Simulation summary

| formula | space group | system | theory | result |
|---|---|---|---|---|
| trigonal Fr3NaMn2Cl8 | P-3m1, trigonal | - | HSE06 | computed band gap 5.29 eV |
| PuBr3-type NpBr3 | - | - | HSE06 | computed band gap 3.01 eV |
| cubic NbBe2 | Fd-3m, cubic | - | r2SCAN | interband ε2 (0.5 eV) 90; interband ε2 (0.75 eV) 76; interband ε2 (1 eV) 90; interband ε2 (1.25 eV) 32; interband ε2 (1.5 eV) 31; interband ε2 (2 eV) 16 |
| Sr16Cu8O23 | P-1 | - | r2SCAN | electron effective mass 20.00 m_e |
| hexagonal Ta7Fe3B8 | P6/mmm, hexagonal | - | r2SCAN | unscreened plasma energy of free electrons 2.53 eV; least unscreened plasma energy over polarisations 2.35 eV; lowest plasmon 22.52 eV; sunlight absorbed by an opaque piece 44 %; daylight through a 10 nm film 23 %; width of hyperbolic range 0.00 eV |
| orthorhombic Mn2SnO4 | Pbam, orthorhombic | recoil-free γ-ray resonance absorption by tin-119 | r2SCAN | isomer shift against CaSnO3 or SnO2 (Sn) 0.24 mm/s; quadrupole splitting (Sn) -0.65 mm/s; field gradient Vzz (Sn) 7.36 ×10²¹ V/m²; field gradient's asymmetry (Sn) 0.66 |
| tetragonal HoTiGe | P4/nmm, tetragonal | - | r2SCAN | nearest neighbours (Ti–Ge) 2.75 Å; nearest neighbours (Ho–Ge) 2.95 Å |
| monoclinic Pd5Si | C2/m, monoclinic | - | r2SCAN | reflectance (450 nm) 51 %; reflectance (550 nm) 56 %; reflectance (633 nm) 61 %; reflectance (650 nm) 62 % |
| monoclinic Tl3Sc2VS6 | C2/m, monoclinic | - | r2SCAN | effective density of valence states at 300 K 7.9e+18 per cm³; distance to the next valence band of its spin 0.30 eV; distance to the valence top of the other spin 0.02 eV |
| tetragonal ScCrPd14 | P4/mmm, tetragonal | - | r2SCAN | nearest neighbours (Cr–Pd) 2.75 Å; nearest neighbours (Pd–Pd) 2.75 Å; nearest neighbours (Sc–Pd) 2.76 Å |
| CrSe3 | P21/c | - | r2SCAN+rVV10 shifted to the HSE06 gap | computed onset above band gap 0.17 eV; onset of direct absorption at 10 per μm 1.95 eV; direct absorption at 589 nm 16 per μm; efficiency of an ideal solar cell 0.5 μm thick by direct absorption 25.1 % |
| Ba4Pd3 | R-3m | - | r2SCAN | shear modulus 11.1 GPa; Young's modulus 29.7 GPa; Poisson ratio 0.33; density 6.20 g/cm³; hydrostatic bulk modulus 29.4 GPa; universal anisotropy index 1.7 |